First-principles data

Crystal; Case; Theory; Remark; Zero-point shift in the energy of the molecular precursor state at the bond (free gas and empty glass as reference) [eV]; ZPE of the transition state minus that of the free gas and the empty glass [eV]; Zero-point vibrational energy correction to the reaction energy (isolated molecule and bare glass as reactants) [eV]
amorphous GeSe; reaction Ge-Ge + HF → Ge-F + H-Ge of one molecule with one Ge-Ge bond, at one 2.5 Å bond picked as typical, with the attacked Ge bonded to 2 Se and 2 Ge, and the leaving Ge to 2 Se and 2 Ge at angles of 92°, 99° and 144° to the bond; r2SCAN+rVV10; a learned potential made the glass; 0.04; -0.05; 0.00